Simulation summary

We ran PET-OMat-S (machine-learned potential) on Cu2TaCo3 (Cm) and found that its ΔEf is 0.09 eV/atom.
When NaS₂ (I-42d, no. 122) is calculated with PET-OMAD-S (machine-learned potential) (remark: doubtful: it includes the strain energy of another functional's geometry), the ΔEf is -0.61 eV/atom. In the lab, it shows a formation enthalpy of -410 kJ/mol for Na2S4 (298.15 K).
We ran r2SCAN+rVV10 on Sr2HfZrO6 (Fm-3m) and found that its ΔEf is -3.64 eV/atom.
We ran DFT (r2SCAN) on HfTaGeO6 (Imm2) and found that its ΔEf is -2.64 eV/atom.